At the HSE06+D3 level, C$_8$H$_4$As$_2$ [P2$_1$/c] shows a calculated band gap of 2.3 eV.
At the hybrid DFT (HSE06) level, Nb$_2$PdSe$_4$ [C2/m] (using the Nb$_2$PdTe$_4$ cell parameters) (remark: doubtful: a control may not isolate what it is meant to, or may not be quite as described) shows a D(E) averaged from about 0.2 eV below to about 0.2 eV above E$_F$ of 0.161 states/eV per atom.
At the DFT (r2SCAN) level, SbGaO$_3$ [Pnma] (using the SbInO$_3$ cell parameters) shows a median of the optical transition energies of 6.450 eV.
According to PET-OMat-S (machine-learned potential), NbCu$_2$Co [P4/mmm] (remark: doubtful: the cell is unstable against strain in DFT) has a C11 of 185.4 GPa, a C12 of 207.6 GPa, a C13 of 135.3 GPa, a C33 of 199.0 GPa and a C44 of 46.91 GPa.
According to mBEEF, Sc$_8$TeS$_3$ [I4mm] (remark: doubtful: it includes the strain energy of another functional's geometry) has a formation energy from the elements of -1.1 eV per atom.
According to DFT (r2SCAN), MnLuLi₂Se₄ [P2/m, no. 10] has a net magnetization of 0.5 μB per atom.
According to DFT (r2SCAN), Ta$_4$Ni$_3$ [P6/mmm] has a calculated band gap of 0.0 eV.
According to hybrid DFT (HSE06), ZrW2Se4Te2 [P3m1] has a D(E) averaged from about 0.2 eV below to about 0.2 eV above E$_F$ of 0.351 states/eV per atom.
According to MACE-MPA-0 (machine-learned potential), Ga$_2$Al$_6$N$_6$AsP [Cm] (+1% uniaxial strain parallel to [100]) has a volume per atom of 13 A^3/atom.
At the LAK level, BaHSeI [P6$_3$mc] shows a formation energy from the elements of -1.4 eV per atom.
According to hybrid DFT (HSE06), CsCuBr2I [I4/mmm] (on the lattice of CsAgBr2I) has a calculated smallest valence-to-conduction band gap at the same k-point of 0.770 eV.
At the MACE-MPA-0 (machine-learned potential) level, Nb$_2$Cu$_3$Al [P6$_3$/mmc] (remark: without LO-TO splitting) shows a highest-frequency Γ mode without LO–TO splitting of 367 cm^-1.
According to DFT (PBEsol), MgZnO$_2$ [P3m1] (remark: doubtful) has a hole effective mass (harmonic mean over directions) of 0.742 m_0.
According to rVV10, C4HN5 [P21/c] (+1.5% uniaxial strain along [100]) has a hole effective mass (harmonic mean over directions) of 5.840 m_0.
According to hybrid DFT (HSE06), Mg$_4$Pb [P$\bar{3}$m1] (remark: doubtful: it includes the strain energy of another functional's geometry) has a formation energy from the elements of 0.0 eV per atom.
At the hybrid DFT (HSE06) level, AgCuBi [I4/mmm] shows a calculated band gap of 0.0 eV.
At the PET-OMat-S (machine-learned potential) level, Hf$_2$Ir$_2$Co$_2$InPb [P$\bar{4}$m2] shows a lowest optical-branch frequency at the BZ center (negative for an imaginary mode) of 80.56 cm^-1.
At the DFT (PBEsol) level, Fe$_3$Co [Immm] shows a volume per atom of 11 A^3/atom.
According to optB88-vdW, NiCuSn [Imma] (at 4.5 gigapascals) has a D(E) averaged from about 0.2 eV below to about 0.2 eV above E$_F$ of 0.570 states/eV per atom.
At the DFT (PBEsol) level, ZrPd$_5$Ga [P4/mmm] (+2% uniaxial strain parallel to [001]) shows a volume per atom of 16 A^3/atom.
According to vdW-DF-C09, Al4AsSb3 [I-42m] (remark: without LO-TO splitting) has a highest-frequency Γ mode without LO–TO splitting of 350 cm^-1.
At the G0W0+BSE level, Pb$_2$H$_7$NS [Cc] shows an E$_b$^exc of the direct-exciton ground state of 0.377 eV, a first bright exciton energy E$_X$ of 2.717 eV and an index of refraction at 589 nm (excitons included) of 2.832.
At the DFT (PBEsol) level, Cs$_2$BaPb$_2$Te$_4$ [C2/m] shows a hole effective mass (harmonic mean over directions) of 1.044 m_0.
At the DD-RSH-CAM level, H8NC3Cl [P21/c] (-1.2% uniaxial strain along [010]) shows a calculated smallest valence-to-conduction band gap at the same k-point of 9.509 eV.